{"compound": "F-terminated amorphous SiO2 (4.1 F nm⁻²)", "system": "surface F atom (bonded to Si, and to Hf of the adsorbate; 0.1 Å above the adsorbate-free surface's top heavy atom) beside intact adsorbed Hf(MeCp)2Me(OMe), coverage 0.69 per nm²", "method": "r2SCAN ΔSCF on r2SCAN+rVV10 geometries", "remark": "its lab check passed, but had no case like this; one small patch, and a learned potential made the glass; the surface is metastable, as it has a lower form; partly dissociated, with a bond stretched by over 18%", "core-level F 1s binding energy (from the vacuum level of the adsorbate-free surface, calibrated to one measured line) [eV]": 691.54}
{"compound": "HCl-treated amorphous HfO2 with 6.7 HCl/nm² adsorbed on a surface that started with 6.7 OH/nm²", "system": "1.20 nm² cell", "method": "r2SCAN+rVV10", "remark": "a rebuilt layer, which a real surface needn't reach; from a provisional projection; one patch of a glass that a learned potential made", "mean Cl-Hf ICOHP (added Cl bonded to 1 Hf) [eV]": -2.91, "mean Cl-Hf bond order ICOBI (added Cl bonded to 1 Hf)": 0.46}